Sn8Ge2S9Se (space group P1, #1)
functional: HSE12
remark: doubtful: the k-points may have missed a band edge, or a crossing of bands
theoretical largest gap near E_F: 0.267 eV
theoretical energy gap between occupied and unoccupied states: 0.267 eV

TiSn2S2Se4 (space group P-3m1, #164), I atom occupying a Se lattice site (next to 3 Ti), on 1 of 16 sublattice sites
functional: HSE06+D3(BJ)
theoretical largest gap near E_F: 0.533 eV
theoretical energy gap between occupied and unoccupied states: 0.000 eV

TaWV2S8 (space group P-6m2), Cl substituting for S (site 4 of 4), 1 in 24
functional: r2SCAN+D3(BJ)
N(E) within ~0.4 eV of E_F: 0.444 states/eV per atom
spin polarisation of the electronic states near the Fermi level: -25.50 %
M_tot per cell: 7.515 Bohr magnetons
maximum atom-resolved spin moment: 1.022 Bohr magnetons

Sr5Tl3 (space group Fmmm, #69), Cd atom occupying a Tl lattice site (10-fold site), on 1 of 12 sublattice sites
functional: hybrid DFT (HSE06)
energy of substitution: 0.45 eV

Al2InAs3 (space group Cmc21, #36)
functional: TASK
electron band mass: 0.38 m₀

BaMg6Sn2 (space group P4/mmm, #123), Al atom occupying a Mg lattice site (14-fold site), on 1 of 24 sublattice sites
functional: r2SCAN+SOC
N(E) within ~0.4 eV of E_F: 0.321 states/eV per atom

BaZn3Ga4 (space group P4/mmm, #123), Cd atom occupying a Ga lattice site, on 1 of 16 sublattice sites
functional: PET-OMat-S (machine-learned potential)
energy of substitution: 0.23 eV

MgAgF4 (space group P21/c, #14)
functional: rev-vdW-DF2
N(E) within ~0.4 eV of E_F: 0.315 states/eV per atom

HgZn4S2Te3 (space group R3m), (11-20) surface, 6.2 Å film
functional: DFT (PBEsol)
theoretical E_g^dir: 1.587 eV

Ni3AuInBi (space group P3m1, #156)
functional: SevenNet-0 (machine-learned potential)
modulus of rigidity (Hill average): 11.62 GPa
polycrystalline Young's modulus (Hill): 33.77 GPa
elastic modulus C11: 141.2 GPa
elastic modulus C12: 120.4 GPa
elastic modulus C13: 99.14 GPa
elastic modulus C33: 168.3 GPa

Rh2NiAl4 (0001) surface (space group R-3m, #166), thickness t = 20.0 Å
functional: hybrid DFT (HSE06)
theoretical energy gap: 0.00 eV

PdCuGa (space group I4mm), (100) surface, 6.2 Å film
functional: DFT (r2SCAN)
work function φ: 4.43 eV